DFT results

## NaSbO3 (Cmcm), +2% uniaxial strain along [010]
DFT (r2SCAN) results
electron band mass: 0.44 m0

## C5H7N11O6 (P-1), at 1 GPa
r2SCAN+D4 results
remark: doubtful
electron band mass: 4.75 m0